Q: What does r2SCAN give for tetragonal Lu4FeZn3 [#123] (lattice parameters set to Sc4FeZn3 values)?
A: The bulk elastic modulus is 126 GPa.

Q: What does MACE-MPA-0 (machine-learned potential) give for orthorhombic MgBi2O6 [#65]?
A: The V/N is 13.6 Å³ per atom.

Task: estimate the r2SCAN result for orthorhombic SrPd5Ge2 [#71] ((001)-plane biaxial strain: +1.2%).
Answer: lattice constant a 4.028 Å, cell length b 7.273 Å, lattice parameter c 9.896 Å, ρ 8.762 g/cm3, average nearest-neighbor distance 2.545 Å and distance from strontium to the closest atom in its first coordination shell 3.234 Å

Q: What does PET-OMAD-S (machine-learned potential) give for monoclinic TlInSe [#12] (remark: without LO-TO splitting)?
A: The highest-frequency Γ mode without LO–TO splitting is 139 1/cm.

Q: What does RPA@r2SCAN give for TaVW2 [Fm-3m]?
A: The enthalpy of formation is -0.04 eV atom⁻¹.

Task: estimate the PBEsol result for K2BaIrO4 [I-4m2].
Answer: V/N 17.2 Å³ per atom

Task: estimate the MACE-MPA-0 (machine-learned potential) result for tetragonal Hf3NbCu4 [#123].
Answer: enthalpy of formation -0.03 eV atom⁻¹

Task: estimate the r2SCAN result for monoclinic LaLi2BiS4 [#10].
Answer: ρ 4.573 g/cm3, average nearest-neighbor distance 2.779 Å, lattice constant a 6.677 Å, cell length b 4.058 Å, lattice parameter c 7.011 Å and β (conventional cell) 110.5 °

Q: What does rSCAN give for PdPt3Si4 [P-1]?
A: The DOS near EF (about ±0.4 eV) is 0.235 states/eV per atom.

Task: estimate the PET-OMAD-S (machine-learned potential) result for monoclinic PbTiGeO5 [#15] (pressurized to 4 GPa).
Answer: V/N 12.5 Å³ per atom

Q: What does r2SCAN give for tetragonal Ti2RuGe2 [#127]?
A: The V/N is 15.4 Å³ per atom.

Q: What does PBEsol give for Mn2CdGa [P4/mmm]?
A: The V/N is 14.5 Å³ per atom.